Calculated properties

* PbGe2Si5 (I-42m): vdW-DF-C09 average volume per atom 23.3 Å^3/atom
* ZnTeO4 (#13), 4 GPa: RS-DDH computed direct band gap 3.881 eV
* Al4P2AsSb (Pmm2), at 2 GPa: PBE0-1/3 computed bandgap energy 2.15 eV
* LuRhF6 (#148): HSE computed bandgap energy 4.49 eV